First-principles data

When the (001) surface of CsO4Br (I41/amd) (14.8 Å film) is calculated with BLYP (remark: doubtful: it includes the strain energy of another functional's geometry), the surface energy is 0.03 J/m2.
When the (101̄1) facet of MgNi₄P₂ (R3̄m, No. 166) (d_slab = 9.7 Å) is calculated with SOGGA (remark: doubtful: it includes the strain energy of another functional's geometry), the surface energy is 1.81 J/m2.